First-principles data

[PET-OMAD-S (machine-learned potential)] CsGaSe2 in No. 15: Voigt–Reuss–Hill shear modulus = 7.53 GPa, isotropic Young's modulus in the Voigt–Reuss–Hill (VRH) scheme = 19.00 GPa, polycrystalline Poisson's ratio ν (Hill average) = 0.262, polycrystalline longitudinal sound velocity = 2.275 km s⁻¹, transverse elastic wave velocity in the polycrystal = 1.292 km s⁻¹, θ_D from elastic constants = 133.1 K
[PET-MAD-S 1.6 (machine-learned potential)] Al3PbTa2 in No. 69: Voigt–Reuss–Hill shear modulus = 44.69 GPa, isotropic Young's modulus in the Voigt–Reuss–Hill (VRH) scheme = 115.3 GPa, polycrystalline Poisson's ratio ν (Hill average) = 0.290, polycrystalline longitudinal sound velocity = 4.301 km s⁻¹, transverse elastic wave velocity in the polycrystal = 2.337 km s⁻¹, θ_D from elastic constants = 277.1 K
[PET-MAD-S 1.6 (machine-learned potential)] AgBaCuSi in No. 160: Voigt–Reuss–Hill shear modulus = 24.52 GPa, isotropic Young's modulus in the Voigt–Reuss–Hill (VRH) scheme = 63.78 GPa, single-crystal elastic constant C11 = 101.9 GPa, single-crystal elastic constant C12 = 39.06 GPa, single-crystal elastic constant C13 = 31.44 GPa, single-crystal elastic constant C33 = 77.49 GPa
[PBEsol] CdTlAs3O6 in R3: Voigt–Reuss–Hill shear modulus = 10.59 GPa, isotropic Young's modulus in the Voigt–Reuss–Hill (VRH) scheme = 27.84 GPa, single-crystal elastic constant C11 = 36.72 GPa, single-crystal elastic constant C12 = 19.91 GPa, single-crystal elastic constant C13 = 17.40 GPa
[PET-OMAD-S (machine-learned potential)] GaO6Y3 in No. 146: Voigt–Reuss–Hill shear modulus = 57.17 GPa, isotropic Young's modulus in the Voigt–Reuss–Hill (VRH) scheme = 151.7 GPa, maximum zone-centre vibrational frequency of the computational cell = 600.4 cm^-1, Ga2O3–Y2O3 mixing energy (R-3c endmembers as reference) = 53.89 meV/atom, polycrystalline Poisson's ratio ν (Hill average) = 0.327, polycrystalline longitudinal sound velocity = 6.328 km s⁻¹
[Stillinger-Weber (force field)] Cd6S5Se in P3m1: Voigt–Reuss–Hill shear modulus = 39.60 GPa, isotropic Young's modulus in the Voigt–Reuss–Hill (VRH) scheme = 97.31 GPa, single-crystal elastic constant C11 = 114.6 GPa, single-crystal elastic constant C12 = 34.52 GPa, single-crystal elastic constant C13 = 30.10 GPa, single-crystal elastic constant C33 = 119.1 GPa
[PET-MAD-S 1.6 (machine-learned potential)] AlBi2Ga3P2 in No. 5: Voigt–Reuss–Hill shear modulus = 34.82 GPa, isotropic Young's modulus in the Voigt–Reuss–Hill (VRH) scheme = 86.96 GPa, maximum zone-centre vibrational frequency of the computational cell = 404.0 cm^-1, Al2PBi–Ga2PBi mixing energy (I-42d endmembers as reference) = 1.233 meV/atom, polycrystalline Poisson's ratio ν (Hill average) = 0.248, polycrystalline longitudinal sound velocity = 4.220 km s⁻¹
[PET-OMat-S (machine-learned potential)] LuMo5 in No. 123: Voigt–Reuss–Hill shear modulus = 73.15 GPa, isotropic Young's modulus in the Voigt–Reuss–Hill (VRH) scheme = 192.5 GPa, single-crystal elastic constant C11 = 308.8 GPa, single-crystal elastic constant C12 = 124.1 GPa, single-crystal elastic constant C13 = 108.5 GPa, single-crystal elastic constant C33 = 272.3 GPa
[PET-MAD-S 1.6 (machine-learned potential)] Ge5N8Sn in No. 166: Voigt–Reuss–Hill shear modulus = 154.6 GPa, isotropic Young's modulus in the Voigt–Reuss–Hill (VRH) scheme = 375.1 GPa, single-crystal elastic constant C11 = 452.9 GPa, single-crystal elastic constant C12 = 119.4 GPa, single-crystal elastic constant C13 = 83.73 GPa, single-crystal elastic constant C33 = 484.8 GPa
[PET-OMAD-S (machine-learned potential)] Cu3KNa2P2 in No. 166: Voigt–Reuss–Hill shear modulus = 23.87 GPa, isotropic Young's modulus in the Voigt–Reuss–Hill (VRH) scheme = 58.81 GPa, single-crystal elastic constant C11 = 67.81 GPa, single-crystal elastic constant C12 = 18.27 GPa, single-crystal elastic constant C13 = 23.74 GPa, single-crystal elastic constant C33 = 62.17 GPa
[PBEsol] K4ZnBi2 in R-3m: Voigt–Reuss–Hill shear modulus = 4.97 GPa, isotropic Young's modulus in the Voigt–Reuss–Hill (VRH) scheme = 13.13 GPa, single-crystal elastic constant C11 = 22.20 GPa, single-crystal elastic constant C12 = 7.10 GPa, single-crystal elastic constant C13 = 5.26 GPa, single-crystal elastic constant C33 = 30.29 GPa
[PBEsol] NPtScTi2 in No. 140: Voigt–Reuss–Hill shear modulus = 96.29 GPa, isotropic Young's modulus in the Voigt–Reuss–Hill (VRH) scheme = 247.2 GPa, single-crystal elastic constant C11 = 326.1 GPa, single-crystal elastic constant C12 = 117.0 GPa, single-crystal elastic constant C13 = 130.1 GPa, single-crystal elastic constant C33 = 306.6 GPa
[Hartree-Fock] BBrCd2ClKO3 in No. 146: Voigt–Reuss–Hill shear modulus = 10.17 GPa, isotropic Young's modulus in the Voigt–Reuss–Hill (VRH) scheme = 26.80 GPa, single-crystal elastic constant C11 = 60.38 GPa, single-crystal elastic constant C12 = 20.32 GPa, single-crystal elastic constant C13 = 13.88 GPa
[PBEsol] AlCuHg2SSe3 in No. 8: Voigt–Reuss–Hill shear modulus = 20.24 GPa, isotropic Young's modulus in the Voigt–Reuss–Hill (VRH) scheme = 54.84 GPa, maximum zone-centre vibrational frequency of the computational cell = 386.1 cm^-1, CuHg2AlS4–CuHg2AlSe4 mixing energy (I-42m endmembers as reference) = 2.313 meV/atom, polycrystalline Poisson's ratio ν (Hill average) = 0.355, polycrystalline longitudinal sound velocity = 3.691 km s⁻¹
[PET-MAD-S 1.6 (machine-learned potential)] Cd7Se3Te4 in No. 160: Voigt–Reuss–Hill shear modulus = 13.15 GPa, isotropic Young's modulus in the Voigt–Reuss–Hill (VRH) scheme = 35.64 GPa, single-crystal elastic constant C11 = 62.99 GPa, single-crystal elastic constant C12 = 30.96 GPa, single-crystal elastic constant C13 = 28.57 GPa, single-crystal elastic constant C33 = 66.89 GPa
[MACE-MPA-0 (machine-learned potential)] C2Cs2MgO6 in No. 166: Voigt–Reuss–Hill shear modulus = 14.47 GPa, isotropic Young's modulus in the Voigt–Reuss–Hill (VRH) scheme = 35.48 GPa, single-crystal elastic constant C11 = 99.50 GPa, single-crystal elastic constant C12 = 40.65 GPa, single-crystal elastic constant C13 = 12.14 GPa, single-crystal elastic constant C33 = 6.57 GPa
[PET-OMat-S (machine-learned potential)] FePt5 in Cmmm: Voigt–Reuss–Hill shear modulus = 72.80 GPa, isotropic Young's modulus in the Voigt–Reuss–Hill (VRH) scheme = 191.8 GPa, polycrystalline Poisson's ratio ν (Hill average) = 0.318, polycrystalline longitudinal sound velocity = 3.799 km s⁻¹, transverse elastic wave velocity in the polycrystal = 1.965 km s⁻¹, θ_D from elastic constants = 264.7 K
[SevenNet-l3i5 (machine-learned potential)] PdAuSb2 in P-3m1: Voigt–Reuss–Hill shear modulus = 12.62 GPa, isotropic Young's modulus in the Voigt–Reuss–Hill (VRH) scheme = 36.17 GPa, single-crystal elastic constant C11 = 110.9 GPa, single-crystal elastic constant C12 = 85.77 GPa, single-crystal elastic constant C13 = 75.64 GPa, single-crystal elastic constant C33 = 114.4 GPa
[HSE06] AgAuNi2 in No. 225 (remark: doubtful: the run may have ended in a false, metastable or unconverged electronic or spin state): Voigt–Reuss–Hill shear modulus = 106.5 GPa, isotropic Young's modulus in the Voigt–Reuss–Hill (VRH) scheme = 268.7 GPa, single-crystal elastic constant C11 = 222.3 GPa, single-crystal elastic constant C12 = 170.7 GPa, single-crystal elastic constant C44 = 244.8 GPa
[MACE-MPA-0 (machine-learned potential)] CdMgO7Zn5 in No. 160: Voigt–Reuss–Hill shear modulus = 36.64 GPa, isotropic Young's modulus in the Voigt–Reuss–Hill (VRH) scheme = 99.56 GPa, single-crystal elastic constant C11 = 179.0 GPa, single-crystal elastic constant C12 = 87.32 GPa, single-crystal elastic constant C13 = 79.39 GPa, single-crystal elastic constant C33 = 208.6 GPa
[SevenNet-l3i5 (machine-learned potential)] MoNi2 in No. 63: Voigt–Reuss–Hill shear modulus = 53.38 GPa, isotropic Young's modulus in the Voigt–Reuss–Hill (VRH) scheme = 149.2 GPa, polycrystalline Poisson's ratio ν (Hill average) = 0.397, polycrystalline longitudinal sound velocity = 5.741 km s⁻¹, transverse elastic wave velocity in the polycrystal = 2.372 km s⁻¹, θ_D from elastic constants = 344.8 K
[PET-OMat-S (machine-learned potential)] IrRuW2 in No. 123: Voigt–Reuss–Hill shear modulus = 153.5 GPa, isotropic Young's modulus in the Voigt–Reuss–Hill (VRH) scheme = 396.4 GPa, single-crystal elastic constant C11 = 585.0 GPa, single-crystal elastic constant C12 = 120.7 GPa, single-crystal elastic constant C13 = 236.4 GPa, single-crystal elastic constant C33 = 493.2 GPa
[EAM (force field)] Co3Ta4 in No. 191: Voigt–Reuss–Hill shear modulus = 44.37 GPa, isotropic Young's modulus in the Voigt–Reuss–Hill (VRH) scheme = 121.5 GPa, single-crystal elastic constant C11 = 247.7 GPa, single-crystal elastic constant C12 = 126.0 GPa, single-crystal elastic constant C13 = 86.23 GPa, single-crystal elastic constant C33 = 295.2 GPa
[LDA] O6Ra2TeZn in No. 225: Voigt–Reuss–Hill shear modulus = 49.22 GPa, isotropic Young's modulus in the Voigt–Reuss–Hill (VRH) scheme = 131.9 GPa, single-crystal elastic constant C11 = 161.0 GPa, single-crystal elastic constant C12 = 125.4 GPa, single-crystal elastic constant C44 = 94.39 GPa